First-principles data

## Zn2CdMg2Se5 in R3m
DFT (r2SCAN) results
lowest optical phonon at the zone centre (negative if imaginary): 31.51 cm⁻¹
mean electronic relative permittivity: 5.493
long-wavelength refractive index (mean over directions): 2.344

## MgSrTe2 in R-3m
DFT-LDA results
lowest optical phonon at the zone centre (negative if imaginary): 87.26 cm⁻¹

## CdAgAsS4 in I-4
DFT (r2SCAN) results
lowest optical phonon at the zone centre (negative if imaginary): 47.27 cm⁻¹
mean electronic relative permittivity: 6.472
long-wavelength refractive index (mean over directions): 2.544

## Ga5AlAs4N2 in P3m1
DFT (PBEsol) results
lowest optical phonon at the zone centre (negative if imaginary): 39.45 cm⁻¹

## GaZn2PN4 in I-4
DFT (r2SCAN) results
lowest optical phonon at the zone centre (negative if imaginary): 174.4 cm⁻¹

## Al2CoSi in P6_3/mmc
SevenNet-l3i5 (machine-learned potential) results
lowest optical phonon at the zone centre (negative if imaginary): 109.4 cm⁻¹

## ZrAs2O6F2 in P-3m1, in the unit cell of ZrP2O6F2
rVV10 results
lowest optical phonon at the zone centre (negative if imaginary): -103.4 cm⁻¹

## chalcopyrite GaCuTe2 in I-42d, uniaxial [110] strain of +1.5%
hybrid DFT (HSE06) results
lowest optical phonon at the zone centre (negative if imaginary): 57.71 cm⁻¹